Computed values

sX-LDA predicts that In$_3$Al$_5$Hg$_2$Sb$_8$Te$_2$ [Pm, monoclinic] (remark: doubtful: it includes the strain energy of another functional's geometry) has an alloy formation enthalpy from the R3m parent compounds HgIn$_4$Sb$_4$Te and HgAl$_4$Sb$_4$Te of 6.042 meV atom⁻¹.